First-principles data

- initial complex formed between MoCl4 and CH3SH in the gas phase before protolytic cleavage to Mo(CH3S)Cl3 and HCl, in the S = 1 spin state: PBE0-D3(BJ)//ωB97X-D3(BJ) (remark: not checked against measurements) enthalpy at 298 K relative to the separated reactants -76.2 kJ/mol
- the reactant complex of the gas-phase abstraction Ru(MeCp)2 + NH2 → Ru(cyclo[C(CH2)CHCHCHCH])(MeCp) + NH3, doublet: PW6B95-D3(BJ)//ωB97X-D3(BJ) (remark: not checked against measurements) enthalpy at 298 K relative to the separated reactants -8.0 kJ/mol
- gas-phase product complex of the ligand metathesis Co(acac)2 + BCl3 → Co(acac)Cl + BCl2OC(CH3)(CHC(CH3)(O)), quartet; acac: acetylacetonate: r2SCAN-D4//ωB97X-D3(BJ) (remark: not checked against measurements) enthalpy at 298 K relative to the separated reactants -142.7 kJ/mol
- reactant complex (RC) for the ligand-exchange reaction NbHCl4 + AlH3 → NbH2Cl3 + AlH2Cl in the gas phase, in the singlet electronic state: PW6B95-D3(BJ)//ωB97X-D3(BJ) (remark: not checked against measurements) enthalpy at 298 K relative to the separated reactants -112.6 kJ/mol
- an intermediate of the gas-phase ligand exchange Ti(CH3)3Br + Al(CH3)3 → Ti(CH3)4 + Al(CH3)2Br, singlet, with both the old and the new bonds, off the path: PW6B95-D3(BJ)//ωB97X-D3(BJ) (remark: not checked against measurements) enthalpy at 298 K relative to the separated reactants -38.3 kJ/mol
- intermediate of the gas-phase reaction RuCp2 + Si(OH)(OSiH3)3 → RuCp(OH) + Si(OSiH3)3(cyclo[CHCHCHCHCH]), singlet, with both the old and the new bonds; second reactant: a molecular model of a lone silanol; surface modeled: silica: PW6B95-D3(BJ)//ωB97X-D3(BJ) (remark: not checked against measurements) enthalpy at 298 K relative to the separated reactants 195.9 kJ/mol
- the product complex of the gas-phase abstraction Ru(EtCp)2 + F → Ru(cyclo[C(CHCH3)CHCHCHCH])(EtCp) + HF, doublet: r2SCAN-D4//ωB97X-D3(BJ) (remark: not checked against measurements) enthalpy at 298 K relative to the separated reactants -238.7 kJ/mol
- reactant complex of the gas-phase ligand exchange BHBr2 + BH3 → BH2Br + BH2Br, in the singlet electronic state: r2SCAN-D4//ωB97X-D3(BJ) (remark: not checked against measurements) enthalpy at 298 K relative to the separated reactants -118.2 kJ/mol
- reactant complex of the gas-phase oxygen transfer Ir(EtCp)(CO) + N2O → IrO(EtCp)(CO) + N2, in the S = 1 spin state: PW6B95-D3(BJ)//ωB97X-D3(BJ) (remark: not checked against measurements; strong spin-orbit coupling is left out) enthalpy at 298 K relative to the separated reactants -19.9 kJ/mol
- the reactant complex of the gas-phase ligand exchange Ru(acac)2(CO)2 + Al(CH3)3 → Ru(acac)(CH3)(CO)2 + Al(acac)(CH3)2, singlet; acac: acetylacetonate: r2SCAN-D4//ωB97X-D3(BJ) (remark: not checked against measurements) enthalpy at 298 K relative to the separated reactants -67.0 kJ/mol
- intermediate of the gas-phase ligand exchange Rh(EtCp)(CO)2 + AlH3 → RhH(CO)2 + AlH2(EtCp), S = 0, new bonds formed and old bonds not yet broken: PW6B95-D3(BJ)//ωB97X-D3(BJ) (remark: not checked against measurements) enthalpy at 298 K relative to the separated reactants -56.1 kJ/mol
- post-reaction complex of the ligand exchange W(CH3)3Br2 + Al(CH3)3 → W(CH3)4Br + Al(CH3)2Br in the gas phase, 2S+1 = 2: PW6B95-D3(BJ)//ωB97X-D3(BJ) (remark: not checked against measurements; strong spin-orbit coupling is left out) enthalpy at 298 K relative to the separated reactants -84.1 kJ/mol
- post-reaction complex of the ligand exchange WH3(O)Cl + SiH4 → WH4(O) + SiH3Cl in the gas phase, in the singlet electronic state: PW6B95-D3(BJ)//ωB97X-D3(BJ) (ωB97X-V for some structures) (remark: not checked against measurements) enthalpy at 298 K relative to the separated reactants 12.9 kJ/mol
- the reactant complex of the gas-phase ligand exchange TaH3Cl2 + SiH4 → TaH4Cl + SiH3Cl, singlet: PW6B95-D3(BJ)//ωB97X-D3(BJ) (remark: not checked against measurements) enthalpy at 298 K relative to the separated reactants -12.7 kJ/mol
- the reactant complex of the gas-phase protolysis Ti(CH3CH(CH3)O)4 + CH3OH → Ti(CH3CH(CH3)O)3(CH3O) + CH3CH(CH3)OH, singlet: r2SCAN-D4//ωB97X-D3(BJ) (remark: not checked against measurements) enthalpy at 298 K relative to the separated reactants -37.9 kJ/mol
- reactant complex of the gas-phase abstraction Ni(tmeda)Cl2 + OH → Ni(CH3N(CH2)CH2CH2N(CH3)CH3)Cl2 + H2O, doublet; tmeda: tetramethylethylenediamine: r2SCAN-D4//ωB97X-D3(BJ) (remark: not checked against measurements; spin-contaminated) enthalpy at 298 K relative to the separated reactants -159.7 kJ/mol